| Formula | Symmetry | System | Theory | Remark | Result |
|---|---|---|---|---|---|
| LaAlRu2O6 | No. 146 | - | PBEsol+DMFT | - | largest lasting magnetic moment of any d shell in the paramagnetic regime 0.184 Bohr magnetons; largest instantaneous d-shell moment m_inst 1.306 Bohr magnetons |
| Ag2AlGaS4 | I-4 | - | DFT (PBEsol) | - | average volume per atom 20.8 A^3/atom |
| Li10SiP2Se12 | No. 105 | -1% uniaxial strain along [100] | HISS | - | calculated electronic band gap 2.87 eV |
| Hg2Cd3Se4Te | No. 44 | +2% biaxial strain in the (100) plane | r2SCAN meta-GGA | - | a-axis length 4.342 Å; lattice constant b 4.517 Å; c-axis lattice parameter 31.62 Å; density ρ 6.329 g cm⁻³; mean nearest-neighbour (NN) spacing 2.707 Å; shortest Cd–neighbor distance in the first coordination shell 2.682 Å |
| Co2PtPdSi2 | P-4m2 | - | DFT (PBEsol) | - | DOS near EF (about ±0.2 eV) 0.572 states/eV per atom; Voigt–Reuss–Hill shear modulus 73.35 GPa; Young's modulus E in the Hill approximation 196.8 GPa; stiffness matrix element C11 299.1 GPa; stiffness matrix element C12 186.8 GPa; stiffness matrix element C13 135.5 GPa |
| CaAu5 | P6/mmm | - | r2SCAN meta-GGA | - | bulk elastic modulus 112 GPa |
| In2Ga2SSe3 | No. 6 | -3.6% biaxial strain in the (001) plane, other dimensions held | r²SCAN+rVV10 | - | calculated electronic band gap 1.69 eV |
| Ti3SSe3Te2 | P3m1 | - | r²SCAN-L | - | calculated electronic band gap 0.00 eV |
| CrCu3 | No. 139 | - | PBEsol+DMFT | not the ground state | largest lasting magnetic moment of any d shell in the paramagnetic regime 4.082 Bohr magnetons; largest instantaneous d-shell moment m_inst 4.202 Bohr magnetons |
| Ni3Pt5Si4 | No. 121 | I-42m order with 42% unlike pairs | LAK | doubtful: it includes the strain energy of another functional's geometry | E − E(I-42m order, 75% unlike pairs) 40.68 meV atom⁻¹ |
| Lu2S3 | No. 62 | -1% uniaxial strain along [001] | DFT (PBEsol) | - | electron band mass 0.38 mₑ |
| CsRhS2 | No. 160 | - | HSE06 hybrid DFT | - | average volume per atom 22.3 A^3/atom |